DFT results

[r²SCAN] Sr2AuP (space group R-3m): density = 5.307 g/cm³, mean distance to the nearest neighbour = 3.096 Å, lattice constant a = 4.518 Å, lattice constant c = 21.41 Å, mean distance from the P site to its 6 nearest neighbours = 3.025 Å
[r²SCAN] BeCu2SnTe4 (space group I-42m, tetragonal): density = 5.878 g/cm³, mean distance to the nearest neighbour = 2.542 Å, lattice constant a = 5.986 Å, lattice constant c = 12.07 Å, mean distance from the Te site to its 4 nearest neighbours = 2.605 Å